First-principles data

Hf2CuH2 (space group I4/mmm) / HSE06 (remark: doubtful: it relaxed to a cell whose proportions differ from the given one's by over 8%) / incompressibility: 143 GPa
Be2 Hg1 S2 Te1 (space group P3m1, trigonal) / PBEsol / volume per atom: 20 Å^3/atom